First-principles data

When RuPt2Ni2Al5 (No. 99) is calculated with GGA-PBEsol, the density of states within about 0.2 eV of the Fermi energy is 0.377 states/eV per atom, the Hill shear modulus is 74.83 GPa, the isotropic Young's modulus in the Voigt–Reuss–Hill (VRH) scheme is 198.7 GPa, the elastic constant C11 is 244.0 GPa, the elastic constant C12 is 165.8 GPa and the elastic constant C13 is 162.2 GPa.
We ran HISS on a (010)-oriented film of Hf5TaC6 (about 15 Å thick ({110} on the underlying cubic axes), with Si for the outermost C) and found that its density of states within about 0.2 eV of the Fermi energy is 0.253 states/eV per atom.
When TaNbC2 (No. 160) is calculated with N12, the density of states within about 0.2 eV of the Fermi energy is 0.111 states/eV per atom.
We ran optB86b-vdW on TaNbIn (No. 107) and found that its density of states within about 0.2 eV of the Fermi energy is 0.752 states/eV per atom and its average v_F is 3.653 10⁵ m/s.
We ran GGA-PBEsol on PdNi3In6 (No. 156) and found that its density of states within about 0.2 eV of the Fermi energy is 0.332 states/eV per atom.
We ran r2SCAN meta-GGA on Y4RuPt3 (P4/mmm) and found that its density of states within about 0.2 eV of the Fermi energy is 0.396 states/eV per atom.
When the NbCuTe2(001) surface (No. 11) (13.8 Å film) is calculated with HSE06 hybrid DFT, the density of states within about 0.2 eV of the Fermi energy is 0.202 states/eV per atom.
When the Rh2Pd(100) surface (No. 139) (5.4 Å film) is calculated with SOGGA, the density of states within about 0.2 eV of the Fermi energy is 2.152 states/eV per atom.
We ran r2SCAN meta-GGA on the (100) surface of BaCrS2 (P4/nmm) (4.5 Å film) and found that its density of states within about 0.2 eV of the Fermi energy is 0.427 states/eV per atom, its spin polarization near E_F is 100 % and its max. atomic spin moment m_s is 3.672 μ_B.
When Ir3Rh2 (I4/mmm) is calculated with GGA-PBEsol, the density of states within about 0.2 eV of the Fermi energy is 1.052 states/eV per atom.
We ran GGA-PBEsol on the BaPdIn(010) surface (No. 12) (9.5 Å film) and found that its density of states within about 0.2 eV of the Fermi energy is 0.678 states/eV per atom.
When the Sc5Ag4Al(110) surface (No. 123) (4.8 Å film) is calculated with HSE06 hybrid DFT, the density of states within about 0.2 eV of the Fermi energy is 0.797 states/eV per atom.
When RuNiGeSi (No. 4) is calculated with GGA-PBEsol, the density of states within about 0.2 eV of the Fermi energy is 0.217 states/eV per atom.
When the MgLa2(001) surface (No. 63) (14.3 Å film) is calculated with HSE12s (remark: doubtful: the cells may differ in a second way, such as a distortion that only some of them made, so their differences needn't come from the stated change), the density of states within about 0.2 eV of the Fermi energy is 0.991 states/eV per atom.
We ran rev-vdW-DF2 on AuSn5P4 (No. 139) and found that its density of states within about 0.2 eV of the Fermi energy is 0.393 states/eV per atom.
We ran GGA-PBEsol on the LaNiBN(100) surface (No. 129) (3.7 Å film) (remark: doubtful) and found that its density of states within about 0.2 eV of the Fermi energy is 0.563 states/eV per atom.